DFT results

HSE06 on r2SCAN geometries run on amorphous In-Ga-O with In:Ga = 1:5, O atom (bonded to 2 Ga; to 3 Ga without the defect; 1.85 Å from the defect) at an O vacancy (charge +2; the missing O was bonded to 3 Ga; nearest metals Ga at 2.1 Å, Ga at 2.6 Å, Ga at 2.7 Å, Ga at 3.1 Å and Ga at 3.4 Å) (remark: such values missed their lab check; a learned potential made the glass; includes a lasting rearrangement of the glass) finished: ¹⁷O quadrupole coupling C_Q (eQV_zz/h) = -7.12 MHz
CCSD(T)//ωB97X-D3(BJ) run on gas-phase dissociative attachment (e + CHF2OCH3 → CH3⁻ + CHF2O), parent molecule: difluoromethyl methyl ether (remark: not checked against measurements) finished: thermodynamic threshold energy at 0 K = 3.87 eV
PBEsol on r2SCAN geometries run on Ta (Im-3m), Re on Ta's site at the coherent twin boundary on (112), after sliding sideways from the ideal structure (remark: not checked against measurements) finished: ΔE_seg (site adjacent to the fault plane, nearest position, negative = segregation favored) = 0.283 eV, segregation energy at the lowest-energy site near the fault (negative = bound) = 0.069 eV
LAK on r2SCAN geometries run on amorphous In2O3, O atom (bonded to 4 In; 2.67 Å from the defect) at an O vacancy holding two H (charge +2; as one H on metal and a hydroxyl; the missing O was bonded to 4 In; nearest metals In at 2.0 Å, In at 2.1 Å, In at 2.7 Å, In at 2.8 Å and In at 3.8 Å) (remark: such values missed their lab check; a learned potential made the glass) finished: ¹⁷O quadrupole coupling C_Q (eQV_zz/h) = -2.23 MHz
r2SCAN run on a-InGaZnO4 at a low density of 5.24 g/cm³, O atom (bonded to 2 Ga and 1 Zn; 3.49 Å from the defect) at an O vacancy (charge +2; the missing O was bonded to 1 In, 1 Ga and 1 Zn; nearest metals In at 2.6 Å, Zn at 2.9 Å and Zn at 3.4 Å) (remark: such values missed their lab check; a learned potential made the glass; includes a lasting rearrangement of the glass) finished: ¹⁷O quadrupole coupling C_Q (eQV_zz/h) = 5.91 MHz, η_Q = 0.14
HSE06 on r2SCAN geometries run on amorphous multicomponent oxide with In, Ga and Zn cations in a mole ratio of 2:2:1, In atom (bonded to 5 O at 2.08 to 2.17 Å), pristine, quenched model 6 (remark: such values missed their lab check, which had only other elements; a learned potential made the glass) finished: nuclear quadrupole interaction constant C_Q(¹¹⁵In) = 188 MHz
rev-vdW-DF2 run on reaction CH3C(CH2)CH3* + O* → CH3C(CH2)CH2* + OH* on the Mo(111) surface finished: d_TS(C-H), breaking bond = 1.46 Å, H-O separation at the saddle point for the nascent bond = 1.25 Å, ν_imag of the transition state (magnitude, slab frozen) = 1403 cm^-1, net Bader charge of the adsorbate at the transition state = -1.70 e, ZPE(TS) − ZPE(reactant state) = -0.14 eV
ωB97M-V//ωB97X-D3(BJ) run on gas-phase dissociative electron attachment e⁻ + ZnMe(dmae) → ZnMe⁻ + dmae, dmae: 2-dimethylaminoethoxo (remark: not checked against measurements) finished: thermodynamic threshold energy at 0 K = 3.39 eV
r2SCAN+rVV10//rev-vdW-DF2 run on surface reaction cyclo[CCH2CH2CH(O)CHCH2CH2CH](ads) → cyclo[CCH(O)CH2CH2CCHCH2CH2](ads) + H(ads) on Rh(211) (remark: not checked against measurements; the slab's lower magnetic state isn't used) finished: reaction energy E_rxn, non-interacting separate adsorbates = -0.56 eV
PBE0-D3(BJ) on r2SCAN+rVV10 geometries run on a-SiOCN containing 11 at.% H (Si40O40N18C10H14 cell), reaction Si-N + H2 → Si-H + H-N of one molecule with one Si-N bond, a single 1.71 Å bond taken as typical, Si under attack has 1 Si–O and 3 Si–N bonds, leaving N bridges 3 Si with angles of 117° and 135° to the attacked bond (remark: the same calculation in r2SCAN+rVV10 missed its lab check on reaction energies; the glass is a bond-switching model; the attacked bond doesn't fully break) finished: ΔE_r with respect to the isolated gas molecule and the empty glass host (exothermic if < 0) = 1.93 eV
r2SCAN-D4//ωB97X-D3(BJ) run on oxidative addition reaction RhCl(PF3) + N2H4 → Rh(NH2)2Cl(PF3) in the gas phase (remark: the same calculation in ωB97M-V missed its lab check on activation energies) finished: ΔH‡(298 K) relative to separated reactants on the triplet surface = -4.7 kJ mol⁻¹
PBE0-D3(BJ) on r2SCAN+rVV10 geometries run on a-MgSiO3, reaction Si-O + H2O → Si-OH + H-O of one molecule with one Si-O bond, at one 1.6 Å bond chosen for a low-energy saddle point, where the Si under attack has 4 O neighbours and the leaving O has 1 Si and 3 Mg, its other bonds lying at 116°, 118° and 139° to this one (remark: barely checked against measurements; a learned potential made the glass; other bonds change too; probably about 0.2 eV too low, to judge by coupled cluster on molecules; the search is unsure in glasses with a metal; includes the molecule's move from another atom, where it may react more easily; the attacked bond doesn't fully break) finished: activation energy relative to the molecule's lowest-energy state next to the bond = 1.24 eV
LAK + Landauer transport run on symmetric Σ7 (321)[-111] tilt grain boundary in RuAl (CsCl structure) decorated with Cl on Al sites, 3.0 solute atoms/nm² (remark: the same calculation in r2SCAN missed its lab check on pure metals' clean boundaries; the solute changed the boundary's structure; may not be converged) finished: Δγ_GB (specific resistance change from the clean GB) = 0.64 fΩ m², AR = 1.81 fΩ m², R̄ = 71.2 %, G/A (Landauer) = 0.3925 ×10¹⁵ S/m²
ωB97M-V//ωB97X-D3(BJ) run on gaseous AsMe2(SMe), name: (methanethiolato)dimethylarsine finished: proportion of S 3p character in the vertically ionised molecular orbital = 71 %, proportion of As 4p character in the vertically ionised molecular orbital = 11 %, proportion of C 2p character in the vertically ionised molecular orbital = 7 %, proportion of H 1s character in the vertically ionised molecular orbital = 6 %, RMS radius of the orbital vacated by vertical ionization = 1.8 Å
harmonic transition-state theory on r2SCAN+rVV10//rev-vdW-DF2 run on the reaction NH2N* → NHN* + H* on Ru(10-11) (remark: the same calculation in rev-vdW-DF2 missed its lab check on barriers) finished: log10(k_1/s⁻¹), forward step, T = 200 °C = 5.5, log10(k_1/s⁻¹), forward step, T = 300 °C = 6.6, log10(k_1/s⁻¹), forward step, T = 400 °C = 7.4, log10 k_b (s⁻¹ per site, unit coverages) at 300 °C = -0.5
LDA run on an α-In2Se3-type monolayer of In2Se3, at +1% biaxial strain, in a form with sixfold metals and the middle anion moved along a lattice vector, on the polar form's lattice (remark: not checked against measurements) finished: energy difference ΔE with respect to the polar phase = 7.87 meV per 5-atom cell